Simulation summary

Formula, Space group, Case, Theory, Defect formation energy [eV]
InPtHo, #189, "neutral vacancy on the Ho sublattice, Ho-rich limit", r2SCAN meta-GGA, 3.64
CoYGe, #62, "neutral vacancy on the Y sublattice, Y-rich limit", r2SCAN meta-GGA, 3.48
InAuSr, #62, "neutral vacancy on the Au sublattice, Au-rich limit", r2SCAN meta-GGA, 1.74
Fe19Si12O48, #2, "neutral vacancy on the O sublattice, O-rich limit", r2SCAN meta-GGA, 5.18
kesterite ZnCu2SiTe4, -, "neutral vacancy on the Te sublattice, Te-rich limit", r²SCAN+rVV10, 2.75
Al3AgAs2Te2, #115, "neutral vacancy on the Ag sublattice, Ag-rich limit", r²SCAN+rVV10, 0.03
Li2SiS3, #36, "neutral vacancy on the Si sublattice, Si-rich limit", r²SCAN+rVV10, 4.26
Ta2MnAl3, R-3m, "neutral Mn vacancy, Mn-rich", r2SCAN meta-GGA, 1.82
Nb2ThO7, #12, "neutral vacancy on the O sublattice, O-rich limit", r2SCAN meta-GGA, 3.90
Au3K3Sb2, #166, "neutral vacancy on the Au sublattice, Au-rich limit", r2SCAN meta-GGA, 1.14
Na2PdS2, Cmc21, "neutral S vacancy, S-rich", r2SCAN meta-GGA, 2.54
WTiCa2O6, #14, "neutral vacancy on the O sublattice, O-rich limit", r²SCAN+U, 5.83